Calculated properties

formula, case, theory, remark, "removal energy of the most easily removed site found, with surface species providing any ligands [eV]"
"surface of amorphous HfO₂, initially clean, on which O atoms at an areal density of 7.5 nm⁻² have each been replaced with 2 Cl", "removal of one surface atom as HfCl4(g), 1.20 nm² supercell", r²SCAN+rVV10, "not checked against measurements; a rebuilt layer, which a real surface needn't reach; an upper bound; one patch of a glass that a learned potential made; the slab may be too thin", 1.07
"HF/wz-ZnO(101̄0) adsorption system (4.5 molecules nm⁻², initially bare surface)", "removal of one surface atom as H2O(g), 1.34 nm² supercell", HSE06//r²SCAN+rVV10, "not checked against measurements; a rebuilt layer, which a real surface needn't reach; an upper bound", 1.40
"AlN(10-10), with one OH on each top Al and one H on each top N, after adsorbing 2.2 HF per nm²", "removal of one surface atom as NH3(g), 0.93 nm² cell", rev-vdW-DF2//r²SCAN+rVV10, "not checked against measurements; a rebuilt layer, which a real surface needn't reach; an upper bound; the starting surface has a lower form", 0.24
Si(110) with one H on every top Si atom after H→Br exchange of 2.4 per nm², "removal of one surface atom as SiBr2(g), 1.25 nm² supercell", r²SCAN+rVV10, not checked against measurements; an upper bound, 5.38
"initially bare Si0.5Ge0.5(100), with buckled dimers (p(2×2)), after adsorbing 9.8 Br per nm²", "removal of one surface atom as GeBr4(g), 1.23 nm² supercell", r²SCAN+rVV10, "not checked against measurements; a rebuilt layer, which a real surface needn't reach; an upper bound; one random arrangement of the alloy", 2.44
"initially bare Ge(100), with buckled dimers (p(2×2)), after adsorbing 12.5 F per nm²", "removal of one surface atom as GeF4(g), 1.28 nm² cell", r²SCAN+rVV10, "not checked against measurements; a rebuilt layer, which a real surface needn't reach; an upper bound", 2.22
"(0001) face of low quartz (SiO₂), initially adsorbate-free and closed by Si–O–Si linkages, with HF adsorbed to an areal density of 7.0 nm⁻²", "removal of one surface atom as H2O(g), 1.44 nm² supercell", HSE06//r²SCAN+rVV10, "not checked against measurements; a rebuilt layer, which a real surface needn't reach; an upper bound", 0.02
"Ir(111), with a quarter layer of O in fcc hollows (2×2)", "removal of one surface atom as Ir(g), 1.02 nm² supercell", RPBE//r²SCAN+rVV10, not checked against measurements; an upper bound, 7.22
"initially bare Cu(100), after adsorbing 7.9 O per nm²", "removal of one surface atom as CuO(g), 1.01 nm² cell", rev-vdW-DF2//r²SCAN+rVV10, not checked against measurements; an upper bound, 4.94
"MgO(100) from a bare start, with 2.8 O per nm² substituted, each by 2 F", "removal of one surface atom as MgF2(g), 1.41 nm² supercell", rev-vdW-DF2//r²SCAN+rVV10, "not checked against measurements; a rebuilt layer, which a real surface needn't reach; an upper bound", 4.71
"Al(111) slab, initially bare, with N surface coverage of 14.5 atoms per square nanometre", "removal of one surface atom as Al(g), 0.83 nm² supercell", rev-vdW-DF2//r²SCAN+rVV10, "not checked against measurements; a rebuilt layer, which a real surface needn't reach; an upper bound", 4.33
"initially clean NiSi(010) (Pnma setting, b the shortest axis) after adsorption of 10.6 Br/nm²", "removal of one surface atom as SiBr4(g), 1.13 nm² supercell", rev-vdW-DF2//r²SCAN+rVV10, "not checked against measurements; a rebuilt layer, which a real surface needn't reach; an upper bound; the starting surface has a lower form", 0.68
"surface of amorphous InGaZnO₄, initially clean, on which O atoms at an areal density of 3.4 nm⁻² have each been replaced with 2 Cl", "removal of one surface atom as InCl3(g), 1.16 nm² supercell", rev-vdW-DF2//r²SCAN+rVV10, "not checked against measurements; a rebuilt layer, which a real surface needn't reach; an upper bound; one patch of a glass that a learned potential made", 3.75
"initially bare bixbyite In2O3(111), after adsorbing 5.1 HBr per nm²", "removal of one surface atom as InBr3(g), 1.78 nm² cell", r²SCAN+rVV10, "not checked against measurements; a rebuilt layer, which a real surface needn't reach; an upper bound", 2.69
"initially bare NiAl(110), after adsorbing 26.0 O per nm²", "removal of one surface atom as AlO(g), 0.92 nm² cell", rev-vdW-DF2//r²SCAN+rVV10, "not checked against measurements; a rebuilt layer, which a real surface needn't reach; an upper bound; its electronic state is in doubt", 9.12
"rearranged form of fluorinated monoclinic ZrO2(-111), with F, after adsorbing 4.5 HF per nm²", "removal of one surface atom as H2O(g), 1.33 nm² cell", RPBE//r²SCAN+rVV10, "not checked against measurements; a rebuilt layer, which a real surface needn't reach; an upper bound", 0.38